DFT results

* K2MoO4 (Fd-3m): r²SCAN bulk modulus 45 GPa
* Ni₇Al(110) surface (Fm3̄m): r²SCAN surface energy 2.43 J/m²
* ordered Sn₀.₁₂₅Ge₀.₈₇₅ (P4̄3m), indium at the germanium position (InGe): the study of a defect (r2SCAN, against HSE06's band edges) defect's formation energy in mid-gap, under the growth that favours it 0.35 eV
* anti-Ruddlesden-Popper Ba4Sb2O (I4/mmm): r²SCAN bulk modulus 38 GPa
* Na₂Ta₃B₈ (R3̄m): r²SCAN density 7.81 g/cm³, energy above competing phases 64 meV/atom, cohesive energy 6.31 eV/atom, states at Fermi level 0.20 per eV per atom
* Li₂Ni₄GeSi (Pmmn): r2SCAN+rVV10 density 6.84 g/cm³, energy above competing phases 5 meV/atom, cohesive energy 4.37 eV/atom, states at Fermi level 0.55 per eV per atom
* barium metatantalate (BaTa₂O₆) (P3̄1m), (112̄2)-oriented surface: r²SCAN surface energy 0.72 J/m²
* Al2TeO6 (Pbcn), (010) surface: r²SCAN surface energy 1.49 J/m²
* Zr₃Ta₂N₄(101̄7) surface (P6₃/mmc): r²SCAN surface energy 2.34 J/m²
* SnTa₂SeS₄ (P2₁/c): r2SCAN+rVV10 net moment 0.00 μB per atom
* TiSi₂N₄ (P3̄m1): r2SCAN+rVV10 volume 10.2 Å³ per atom
* InAs₃O₉ (Cc): r²SCAN volume 14.7 Å³ per atom